polar o-phase (Pca21) Hf₀.₅Zr₀.₅O₂ (101) film with 16 layers of metal ions and vacuum on both sides, polar axis c, Hf and Zr in alternate planes, bare
functional: one-shot HSE06 on r2SCAN+rVV10 orbitals and geometries
remark: not checked against measurements; it may have no barrier to the lower form; only metastable; the k-mesh can miss a band edge
electron affinity from the bulk CBM at the positive polar surface: -0.60 eV
depth of the bulk conduction band minimum below the vacuum level of the negative polar face: 3.40 eV